r2SCAN with HSE06 band edges gives the point defect Zn$_\text{S}$ in ZnBe$_{2}$S$_{3}$ in Fdd2, no. 43 (16b position, fractional coordinates 0.02, 0.08, 0.62) a (+2/+1) defect level above the top of the valence band of 1.97 eV, a (+2/+1) defect level below the bottom of the conduction band of 2.13 eV, a (+1/0) defect level above the top of the valence band of 2.50 eV, a (+1/0) defect level below the bottom of the conduction band of 1.60 eV, a (0/-1) defect level above the top of the valence band of 3.23 eV and a (0/-1) defect level below the bottom of the conduction band of 0.87 eV.
r2SCAN with HSE06 band edges predicts that the point defect Ni$_\text{Ag}$ in AgAuO$_{2}$ in P2$_{1}$/c, no. 14 has a (+1/0) defect level above the top of the valence band of 0.97 eV and a (+1/0) defect level below the bottom of the conduction band of 0.84 eV.
r2SCAN with HSE06 band edges gives the point defect O$_\text{i}$ in double perovskite La$_{2}$ZnPtO$_{6}$ (remark: further charges may be stable) a (0/-2) defect level above the top of the valence band of 2.19 eV and a (0/-2) defect level below the bottom of the conduction band of 1.16 eV.
r2SCAN with HSE06 band edges predicts that the point defect Vac$_\text{Se}$ in zinc-blende beryllium selenide has a (+2/+1) defect level above the top of the valence band of 1.70 eV, a (+2/+1) defect level below the bottom of the conduction band of 1.79 eV, a (+1/0) defect level above the top of the valence band of 1.87 eV and a (+1/0) defect level below the bottom of the conduction band of 1.62 eV.
HSE06 gives Cr on Mg's site in Cu2MgO4 in I41/a (remark: further charges may be stable) a (+2/+1) defect level above the top of the valence band of 1.17 eV and a (+2/+1) defect level below the bottom of the conduction band of 0.94 eV.
r2SCAN+rVV10 with HSE06 band edges predicts that N on Te's site in SnTe in Pnma has a (0/-1) defect level above the top of the valence band of 0.00 eV and a (0/-1) defect level below the bottom of the conduction band of 0.46 eV.
r2SCAN+rVV10 with HSE06 band edges predicts that Cd vacancy in Cd2SeS in P-4m2 has a (+2/0) defect level above the top of the valence band of 0.37 eV, a (+2/0) defect level below the bottom of the conduction band of 1.39 eV, a (-1/-2) defect level above the top of the valence band of 1.13 eV and a (-1/-2) defect level below the bottom of the conduction band of 0.63 eV.
HSE06 gives the point defect Al$_\text{Hf}$ in ordered Hf$_{0.5}$Zr$_{0.5}$O$_{2}$ in Pc, no. 7 (modeled as an ordered alloy) a (0/-1) defect level above the top of the valence band of 1.04 eV and a (0/-1) defect level below the bottom of the conduction band of 4.54 eV.